{"compound": "lanarkite-type Pb2MoO5", "system": "uniaxial strain ε = +1% along [010]", "method": "DFT (LDA)", "remark": "doubtful", "electron effective mass [mₑ]": 1.27}
{"compound": "Na2H8AsPO10", "space_group": "Pm", "system": "pressure: 9 GPa", "method": "DFT (r2SCAN)", "electron effective mass [mₑ]": 0.69}
{"compound": "M'-YTaO4", "space_group": "P2/c", "system": "biaxial ε∥ = -1.2%, (001) plane", "method": "DFT-PBEsol", "electron effective mass [mₑ]": 1.70}
{"compound": "ordered Al0.5Ga0.5N", "space_group": "P3m1", "method": "MS2", "electron effective mass [mₑ]": 0.23}
{"compound": "TiSi2N4", "space_group": "R3m", "method": "r2SCAN+rVV10", "electron effective mass [mₑ]": 0.85}
{"compound": "ZrSnGeSi3N8", "space_group": "R3m", "system": "uniaxial strain ε = -1.2% along [0001]", "method": "DFT (LDA)", "electron effective mass [mₑ]": 0.27}
{"compound": "ordered SrHf0.5Ti0.5O3", "space_group": "P4/mmm", "system": "uniaxial strain ε = -0.5% along [100]", "method": "GLLB-SC", "electron effective mass [mₑ]": 0.90}
{"compound": "BaTi2O5", "space_group": "C2/m", "system": "-1.5% biaxial strain in the (001) plane", "method": "DFT (r2SCAN)", "electron effective mass [mₑ]": 0.86}
{"compound": "ordered WS1.75Se0.25", "space_group": "P3m1", "system": "uniaxial strain ε = -1% along [11-20]", "method": "DFT (r2SCAN)", "remark": "doubtful", "electron effective mass [mₑ]": 0.57}
{"compound": "lead strontium zirconium oxide (PbSrZr2O6)", "space_group": "P4/mmm", "method": "DFT-PBE", "remark": "doubtful", "electron effective mass [mₑ]": 0.81}
{"compound": "bismuth niobium oxide (BiNbO4)", "space_group": "Cmmm", "method": "WC", "electron effective mass [mₑ]": 0.55}
{"compound": "LiNbO3-type ZnGeO3", "system": "biaxial ε∥ = +2%, (10-10) plane", "method": "GLLB-SC", "electron effective mass [mₑ]": 0.24}
{"compound": "ordered Ba0.5Sr0.5ZrO3", "space_group": "Amm2", "method": "SCAN", "electron effective mass [mₑ]": 0.54}
{"compound": "Bi5SbSeTe8", "system": "2D form, both in-plane lattice constants changed by +2%", "method": "revPBE+D3(BJ)", "electron effective mass [mₑ]": 0.09}
{"compound": "ordered Ge0.5Si0.5O2", "space_group": "I-4", "system": "(110) biaxial strain, ε∥ = +2.4%, ε⊥ = 0", "method": "DFT-PBEsol", "electron effective mass [mₑ]": 0.56}
{"compound": "Pb7SeTe6", "space_group": "C2/m", "method": "DFT-PBE", "remark": "doubtful", "electron effective mass [mₑ]": 0.14}